Computed values

When Si on the N site (site 5 of 6) in ScAl₅N₆ (space group Cm, monoclinic) (1 out of 18) is calculated with RPBE, the total spin moment per cell is 1 μB and the maximum atom-resolved spin moment is 0.371 μB.